Simulation summary

[PBEsol ΔSCF on r²SCAN+rVV10 geometries] pristine (0001) facet of α-phase Al2O3, surface Al atom (bonded to 3 O, and to N of the adsorbate; 0.4 Å above the adsorbate-free surface's top heavy atom) beside intact adsorbed trisilylamine, coverage = 0.73/nm2 (remark: its lab check passed, but had no case like this; its calibration, in a metal, may not carry over; at best metastable, as a reacted form is lower): core-level Al 2p3/2 binding energy (from the vacuum level of the adsorbate-free surface, calibrated to one measured line) = 78.54 eV
[RPBE ΔSCF on r²SCAN+rVV10 geometries] adsorbate-free Al (111) facet, surface Al atom (bonded to 9 Al, and to Cl of the adsorbate; 0.2 Å above the adsorbate-free surface's top heavy atom; one of 2 alike) beside intact adsorbed AlCl3, coverage = 0.91/nm2 (remark: its lab check passed, but had no case like this): core-level Al 2p3/2 binding energy (from the Fermi level, calibrated to one measured line) = 73.06 eV, core-level Al 2p3/2 binding-energy shift (relative to the substrate's own line) = 0.42 eV
[RPBE ΔSCF on r²SCAN+rVV10 geometries] adsorbate-free Co (0001) facet, Al atom (in CH3Al; bonded to C, and to 3 Co of the surface) of reacted AlMe2Cl (split into CH3Al (on Co), CH3 (on Co) and Cl (on Co)), coverage = 1.19/nm2 (remark: its lab check passed, but had no case like this; its calibration, in a metal, may not carry over; other products may be lower): core-level Al 2p3/2 binding energy (from the Fermi level, calibrated to one measured line) = 72.50 eV
[PBEsol ΔSCF on r²SCAN+rVV10 geometries] pristine NiAl(110), surface Al atom (bonded to 8 Ni and 5 Al, and to N of the adsorbate; 2.0 Å below the adsorbate-free surface's top heavy atom) beside reacted NF3 (split into N (on Al and Ni) and 3 × F (on Al)), coverage = 1.08/nm2 (remark: its lab check passed, but had no case like this; its calibration, in a metal, may not carry over; other products may be lower): core-level Al 2p3/2 binding energy (from the Fermi level, calibrated to one measured line) = 72.78 eV
[r²SCAN ΔSCF on r²SCAN+rVV10 geometries] bare NiSi(010), in the setting Pnma, whose b is the shortest axis, Al atom (in CH3AlCl; bonded to C and Cl, and to Ni and Si of the surface) of reacted AlMe2Cl (split into CH3AlCl (on Ni and Si) and CH3 (on Si)), coverage 0.89 per nm² (remark: its lab check passed, but had no case like this; the thin slab distorts; the surface is metastable, as it has a lower form; its calibration, in a metal, may not carry over; other products may be lower): core-level Al 2p3/2 binding energy (from the Fermi level, calibrated to one measured line) = 72.84 eV
[r²SCAN ΔSCF on r²SCAN+rVV10 geometries] bare amorphous InGaZnO4, Al atom (in CH3AlCl; bonded to C and Cl, and to 2 O of the surface) of reacted AlMe2Cl (split into CH3AlCl (on O) and CH3 (on O)), coverage 0.86 per nm² (remark: its lab check passed, but had no case like this; one small patch, and a learned potential made the glass; its calibration, in a metal, may not carry over; other products may be lower): core-level Al 2p3/2 binding energy (from the vacuum level of the adsorbate-free surface, calibrated to one measured line) = 79.76 eV
[HSE06 ΔSCF on r²SCAN+rVV10 geometries] pristine AlN(10-10), surface Al atom (bonded to 3 N, and to Cl of the adsorbate; 0.1 Å above the adsorbate-free surface's top heavy atom) beside the adsorbed product of the step MoO2Cl2 → MoO2Cl* + Cl*, coverage = 1.08/nm2 (remark: its lab check passed, but had no case like this; its calibration, in a metal, may not carry over; the product may have lower forms): core-level Al 2p3/2 binding energy (from the vacuum level of the adsorbate-free surface, calibrated to one measured line) = 78.41 eV
[RPBE ΔSCF on r²SCAN+rVV10 geometries] bare RuAl(110), Al atom (bonded to 3 C, and to 2 Ru and Al of the surface) of intact adsorbed AlMe3, coverage 1.00 per nm² (remark: its lab check passed, but had no case like this; its calibration, in a metal, may not carry over): core-level Al 2p3/2 binding energy (from the Fermi level, calibrated to one measured line) = 72.79 eV
[PBEsol ΔSCF on r²SCAN+rVV10 geometries] amorphous HfO2 with 6.7 OH per nm², Al atom (bonded to 3 C, and to O of the surface) of intact adsorbed AlMe3, coverage 0.84 per nm² (remark: its lab check passed, but had no case like this; one small patch, and a learned potential made the glass; its calibration, in a metal, may not carry over; a bond of the surface opens): core-level Al 2p3/2 binding energy (from the vacuum level of the adsorbate-free surface, calibrated to one measured line) = 77.06 eV
[RPBE ΔSCF on r²SCAN+rVV10 geometries] Mo(110), with half a layer of O in threefold hollows (2×1), Al atom (bonded to 3 C, and to O of the surface) of intact adsorbed AlEt3, coverage 0.89 per nm² (remark: its lab check passed, but had no case like this; its calibration, in a metal, may not carry over; at best metastable, as a reacted form is lower): core-level Al 2p3/2 binding energy (from the Fermi level, calibrated to one measured line) = 72.57 eV
[PBEsol ΔSCF on r²SCAN+rVV10 geometries] adsorbate-free Rh (111) facet, Al atom (in C4H10AlO; bonded to O and C, and to 2 Rh of the surface) of reacted AlMe2(OiPr) (split into C4H10AlO (on Rh) and CH3 (on Rh)), coverage = 1.01/nm2 (remark: its lab check passed, but had no case like this; its calibration, in a metal, may not carry over; other products may be lower): core-level Al 2p3/2 binding energy (from the Fermi level, calibrated to one measured line) = 72.36 eV
[r²SCAN ΔSCF on r²SCAN+rVV10 geometries] β-Si3N4(0001) with 6.0 NH2 and 6.0 NH per nm², Al atom (bonded to 3 N, and to N of the surface) of intact adsorbed Al(NMe2)3, coverage 0.67 per nm² (remark: its lab check passed, but had no case like this; its calibration, in a metal, may not carry over): core-level Al 2p3/2 binding energy (from the vacuum level of the adsorbate-free surface, calibrated to one measured line) = 76.64 eV
[HSE06 ΔSCF on r²SCAN+rVV10 geometries] SiO2(0001) (α-quartz, 9.7 geminal silanols/nm²), Al atom (bonded to O and 2 C, and to O of the surface) of intact adsorbed AlMe2(OiPr), coverage = 0.70/nm2 (remark: its lab check passed, but had no case like this; its calibration, in a metal, may not carry over): core-level Al 2p3/2 binding energy (from the vacuum level of the adsorbate-free surface, calibrated to one measured line) = 78.50 eV
[r²SCAN ΔSCF on r²SCAN+rVV10 geometries] gaseous isopropoxodimethylaluminium (AlMe2(OiPr)), Al atom (bonded to O and 2 C), molecule in isolation (remark: its lab check passed, but lacked some of these elements; its calibration, in a metal, may not carry over): core-level Al 2p3/2 binding energy (from the vacuum level, calibrated to one measured line) = 79.44 eV
[r²SCAN ΔSCF on r²SCAN+rVV10 geometries] pristine p(2×2)-reconstructed Si(100) with buckled dimers, Al atom (bonded to 3 C, and to Si of the surface) of intact adsorbed AlEt3, coverage = 0.85/nm2 (remark: its lab check passed, but had no case like this; its calibration, in a metal, may not carry over; at best metastable, as a reacted form is lower): core-level Al 2p3/2 binding energy (from the vacuum level of the adsorbate-free surface, calibrated to one measured line) = 76.60 eV